According to r2SCAN+SOC, nine-layer rhombohedral barium ruthenate (+1.6% [0001] uniaxial strain) has a density of states within about 0.4 eV of the Fermi level of 0.578 states/eV per atom, an energy relative to the unstrained cell of 2.441 meV/atom and a uniaxial stress, positive in tension of 3.511 GPa.
According to MS2, PtPdAs4 in P21/c (remark: doubtful) has a density of states within about 0.4 eV of the Fermi level of 0.122 states/eV per atom.
At the BEEF-vdW level, Ni2LiNaO4 in P-1 shows a density of states within about 0.4 eV of the Fermi level of 0.251 states/eV per atom, a spin polarisation near the Fermi level of 74.77 %, a largest spin moment on one atom of 0.773 μB and an energy of mixing from NaNiO2 and LiNiO2 in the P21/c structure of 18.65 meV/atom.
According to DFT-LDA, Fe3Se4 (triiron tetraselenide) in Fd-3m (remark: not the ground state) has a density of states within about 0.4 eV of the Fermi level of 1.411 states/eV per atom, a spin polarisation near the Fermi level of -16.18 % and a largest spin moment on one atom of 0.360 μB. Experimentally, Fe3Se4 (monoclinic, pseudo NiAs type, C2/m) has an ordered moment of 2.27 μB (powder, for Fe, 4.2 K, Fe(2) site, 4(i), neutron diffraction).
According to SOGGA, Sn2CuNi in P-3m1 has a density of states within about 0.4 eV of the Fermi level of 0.421 states/eV per atom.
At the HSE06 hybrid DFT level, Ni2AgSi in I4/mcm shows a density of states within about 0.4 eV of the Fermi level of 0.280 states/eV per atom.
At the DFT-LDA level, Ti2ZnAl3 in P63/mmc (on the lattice of Sc2ZnAl3) shows a density of states within about 0.4 eV of the Fermi level of 0.715 states/eV per atom.
At the vdW-DF-C09 level, AgZnAu4Cd2Ba2 in C222 shows a density of states within about 0.4 eV of the Fermi level of 0.402 states/eV per atom.
At the DFT (PBEsol) level, HfZr2Ti3Al6 in C2/m shows a density of states within about 0.4 eV of the Fermi level of 0.809 states/eV per atom, a shear modulus (Hill average) of 64.17 GPa, a Young's modulus (Hill average) of 162.4 GPa, a highest zone-centre vibration of the computed cell of 316.7 cm⁻¹, an energy of mixing from HfTiAl2 and ZrTiAl2 in the P4/mmm structure of 0.110 meV/atom and a Poisson's ratio (Hill average) of 0.266.
At the TM level, Nb2W4C3Si3 in P3m1 shows a density of states within about 0.4 eV of the Fermi level of 0.472 states/eV per atom.
According to DFT-LDA, SnGe2Sb2Te6 in R3m (at 4 gigapascals) has a density of states within about 0.4 eV of the Fermi level of 0.285 states/eV per atom.
According to HSE06 hybrid DFT, ordered MoGe0.5Si1.5 in P4/nmm has a density of states within about 0.4 eV of the Fermi level of 0.063 states/eV per atom.